Simulation summary

[DFT-PBEsol] greenockite (cadmium sulfide): lowest zone-centre optic mode frequency (negative when imaginary) = 43.60 cm-1
[MACE-MPA-0 (machine-learned potential)] FeMg3F8 [Cmmm, No. 65]: lowest zone-centre optic mode frequency (negative when imaginary) = 95.23 cm-1
[DFT-PBEsol] CuAgO [Cmme, No. 67], +2% strain along [001], no Poisson relaxation: lowest zone-centre optic mode frequency (negative when imaginary) = 33.56 cm-1
[MACE-MPA-0 (machine-learned potential)] GeS, sheet: lowest zone-centre optic mode frequency (negative when imaginary) = 82.73 cm-1
[DFT-PBEsol] WC-type chromium monocarbide: lowest zone-centre optic mode frequency (negative when imaginary) = 578.0 cm-1
[DFT-PBE] ordered PbSe0.5Te0.5 [P3m1, No. 156], using the Hg2SeTe cell parameters: lowest zone-centre optic mode frequency (negative when imaginary) = 24.20 cm-1
[PET-OMat-S (machine-learned potential)] NiAuCo2As2 [P-62m, No. 189]: lowest zone-centre optic mode frequency (negative when imaginary) = -82.29 cm-1
[PBE+rVV10L] RhLi [P-6m2, No. 187]: lowest zone-centre optic mode frequency (negative when imaginary) = 179.5 cm-1
[DFT-PBE] Ga2SbF [R-3m]: lowest zone-centre optic mode frequency (negative when imaginary) = -88.84 cm-1
[MACE-MPA-0+D3(BJ) (machine-learned potential)] ordered In0.5Ga0.5S [R3m, No. 160], ε_biax = -2% in the (0001) plane: lowest zone-centre optic mode frequency (negative when imaginary) = 63.76 cm-1
[DFT-PBE] scandium aluminate (ScAlO3) [R32, No. 155]: lowest zone-centre optic mode frequency (negative when imaginary) = 199.3 cm-1
[PET-MAD-S 1.6 (machine-learned potential)] ordered Ta0.75Nb0.25C [Cmmm, No. 65]: lowest zone-centre optic mode frequency (negative when imaginary) = -28.48 cm-1
[PET-OMat-S (machine-learned potential)] Al2B2N3P [Cm]: lowest zone-centre optic mode frequency (negative when imaginary) = -106.0 cm-1
[PET-OMat-S (machine-learned potential)] Al4NiCoPt2 [P4/mmm, No. 123]: lowest zone-centre optic mode frequency (negative when imaginary) = 89.82 cm-1
[DFT (LDA)] AlInPt [F-43m, No. 216], ε_biax = +2.4% in the (001) plane: lowest zone-centre optic mode frequency (negative when imaginary) = 156.6 cm-1
[DFT (r2SCAN)] PtNa2O2 [Immm, No. 71], [001] axis strained uniaxially by +1%: lowest zone-centre optic mode frequency (negative when imaginary) = 134.0 cm-1, mean clamped-ion dielectric constant = 4.133, orientationally averaged refractive index in the long-wavelength limit = 2.033
[DFT-PBEsol] ordered Hg0.25Zn0.75Se [P3m1, No. 156]: lowest zone-centre optic mode frequency (negative when imaginary) = 23.88 cm-1
[SevenNet-l3i5 (machine-learned potential)] Al2NiRu [P4/mmm, No. 123]: lowest zone-centre optic mode frequency (negative when imaginary) = 105.1 cm-1
[DFT-PBE] FePt3 [Pm-3m, No. 221], using the Co3Fe cell parameters: lowest zone-centre optic mode frequency (negative when imaginary) = 195.9 cm-1
[rigid-ion Morse (force field)] ZrGeSiO6 [P2, No. 3]: lowest zone-centre optic mode frequency (negative when imaginary) = -38.65 cm-1
[DFT-PBEsol] TiTaC2 [Pmmn], +1.6% uniaxial strain along [100]: lowest zone-centre optic mode frequency (negative when imaginary) = 129.2 cm-1
[PET-OMat-S (machine-learned potential)] Bi2FeAlO6 [P4/mmm]: lowest zone-centre optic mode frequency (negative when imaginary) = -186.7 cm-1
[DFT-PBEsol] Ba2AlTaO6 [P4/mmm], +2% biaxial strain in the (001) plane: lowest zone-centre optic mode frequency (negative when imaginary) = 67.43 cm-1
[DFT (LDA)] niobium nitride (NbN) [I41md, No. 109]: lowest zone-centre optic mode frequency (negative when imaginary) = 226.5 cm-1
[DFT (LDA)] mercuric bromide (HgBr2) [P42/nmc, No. 137], ε_biax = -2% in the (001) plane: lowest zone-centre optic mode frequency (negative when imaginary) = 10.75 cm-1
[PET-OMAD-S+D3(BJ) (machine-learned potential)] Mg3SeTe2 [P3m1, No. 156]: lowest zone-centre optic mode frequency (negative when imaginary) = 18.43 cm-1
[DFT-PBEsol] AlCoRuNb [P4mm, No. 99], ε_biax = -1.6% in the (001) plane: lowest zone-centre optic mode frequency (negative when imaginary) = 166.3 cm-1
[optB88-vdW] GeHfN2 [R-3m, No. 166]: lowest zone-centre optic mode frequency (negative when imaginary) = -155.2 cm-1
[DFT (r2SCAN)] zirconium silicon sulfide (ZrSiS) [P4/nmm, No. 129]: lowest zone-centre optic mode frequency (negative when imaginary) = 133.2 cm-1
[DFT (LDA)] ordered Cd0.5Hg0.5S0.5Se0.5 [P3m1, No. 156], ε_biax = +1% in the (0001) plane: lowest zone-centre optic mode frequency (negative when imaginary) = 28.36 cm-1
[DFT-PBEsol] OsGe [P213, No. 198]: lowest zone-centre optic mode frequency (negative when imaginary) = 95.61 cm-1
[DFT (LDA)] cubic potassium antimonide, P = 4 GPa: lowest zone-centre optic mode frequency (negative when imaginary) = 92.99 cm-1